First-principles data

crystal  symmetry  case  theory  remark  (+6/+4) CTL above the VBM [eV]  (+4/+2) CTL above the VBM [eV]
YAG (Y3Al5O12)  Ia-3d  S on O's site  G₀W₀@r2SCAN + r2SCAN relaxation energies  an unsure finite-size correction; the host's gap may be too narrow; not converged with the cell's size; not checked against measurements  1.40  1.95